Simulation summary

monoclinic HfO2 (P21/c), Ag on Hf's site, net spin 1 μB at charge +2 and 0 μB at charge +1, in a metastable form at charge +1 by HISS (remark: such values missed their lab check) => relaxation energy (charge +2, from the geometry of charge +1) 1.23 eV, Huang Rhys factor (charge +2, from the geometry of charge +1) 38, effective phonon energy (charge +2, along the +2/+1 configuration coordinate) 28 meV, relaxation energy (charge +1, from the geometry of charge +2) 1.33 eV, Huang Rhys factor (charge +1, from the geometry of charge +2) 38, effective phonon energy (charge +1, along the +2/+1 configuration coordinate) 30 meV
gallium nitride, silver-for-gallium substitution, total magnetization (μB): 1 for q = -1, 0 for q = -2, metastable minimum for q = -1 by r2SCAN (remark: such values missed their lab check) => relaxation energy (charge -1, from the geometry of charge -2) 0.39 eV, Huang Rhys factor (charge -1, from the geometry of charge -2) 8.9, effective phonon energy (charge -1, along the -1/-2 configuration coordinate) 34 meV, relaxation energy (charge -2, from the geometry of charge -1) 0.43 eV, Huang Rhys factor (charge -2, from the geometry of charge -1) 10, effective phonon energy (charge -2, along the -1/-2 configuration coordinate) 34 meV
4H-SiC (P63mc), Co on Si's site, on the hexagonal site of Si, net spin 3 μB at charge 0 and 4 μB at charge -1, in a metastable form at charge 0 by DD-r2SCAN (remark: the spin is unsure; such values missed their lab check) => relaxation energy (charge 0, from the geometry of charge -1) 0.28 eV, Huang Rhys factor (charge 0, from the geometry of charge -1) 4.1, effective phonon energy (charge 0, along the 0/-1 configuration coordinate) 56 meV, relaxation energy (charge -1, from the geometry of charge 0) 0.31 eV, Huang Rhys factor (charge -1, from the geometry of charge 0) 4.4, effective phonon energy (charge -1, along the 0/-1 configuration coordinate) 60 meV
beta-silicon nitride, germanium-for-nitrogen substitution, N sublattice position coordinated by 3 Si atoms, mean separation 1.74 Å, total spin magnetization 1 μB (charge state 0), 0 μB (charge state -1), metastable state of the 0 defect by DD-r2SCAN (remark: one charge is never the lowest (negative U); it has rearranged away from the named sites; such values missed their lab check) => relaxation energy (charge 0, from the geometry of charge -1) 1.15 eV, relaxation energy (charge -1, from the geometry of charge 0) 1.36 eV
silicon, carbon–copper complex (C_Si–Cu_i), total magnetization (μB): 1 for q = 0, 0 for q = -1, metastable minimum for q = 0 by HSE06 (remark: one charge is never the lowest (negative U); the pair isn't bound at some charges; such values missed their lab check) => relaxation energy (charge 0, from the geometry of charge -1) 0.34 eV, relaxation energy (charge -1, from the geometry of charge 0) 0.46 eV
monoclinic ZrO2 (P21/c), W on Zr's site, net spin 1 μB at charge +1 and 2 μB at charge 0 by HISS (remark: such values missed their lab check) => relaxation energy (charge +1, from the geometry of charge 0) 1.04 eV, Huang Rhys factor (charge +1, from the geometry of charge 0) 18, effective phonon energy (charge +1, along the +1/0 configuration coordinate) 53 meV, relaxation energy (charge 0, from the geometry of charge +1) 1.08 eV, Huang Rhys factor (charge 0, from the geometry of charge +1) 19, effective phonon energy (charge 0, along the +1/0 configuration coordinate) 51 meV
InGaZnO4 (P2/m), Hf on In's site next to a vacancy of O, with its cations ordered, on the In site with 6 O neighbours at a mean 2.19 Å and the O site with 3 In + 1 Zn neighbours at a mean 2.12 Å, net spin 1 μB at charge +2 and 0 μB at charge +1, in a metastable form at charge +2 by DD-r2SCAN (remark: one charge is never the lowest (negative U); the pair isn't bound at some charges; such values missed their lab check) => relaxation energy (charge +2, from the geometry of charge +1) 1.35 eV, relaxation energy (charge +1, from the geometry of charge +2) 1.04 eV
α-quartz silica (P3221), phosphorus–vacancy complex (P_Si–V_O), total magnetization (μB): 1 for q = 0, 0 for q = -1, metastable minimum for q = -1 by HISS (remark: such values missed their lab check) => relaxation energy (charge 0, from the geometry of charge -1) 1.46 eV, Huang Rhys factor (charge 0, from the geometry of charge -1) 41, effective phonon energy (charge 0, along the 0/-1 configuration coordinate) 29 meV, relaxation energy (charge -1, from the geometry of charge 0) 1.60 eV, Huang Rhys factor (charge -1, from the geometry of charge 0) 41, effective phonon energy (charge -1, along the 0/-1 configuration coordinate) 33 meV
α-alumina, hafnium-for-aluminum substitution, spin-polarized, total moment 0 μB at charge state +1 and 1 μB at charge state 0 by HSE06 (remark: such values missed their lab check) => relaxation energy (charge +1, from the geometry of charge 0) 1.11 eV, Huang Rhys factor (charge +1, from the geometry of charge 0) 14, effective phonon energy (charge +1, along the +1/0 configuration coordinate) 67 meV, relaxation energy (charge 0, from the geometry of charge +1) 1.10 eV, Huang Rhys factor (charge 0, from the geometry of charge +1) 14, effective phonon energy (charge 0, along the +1/0 configuration coordinate) 66 meV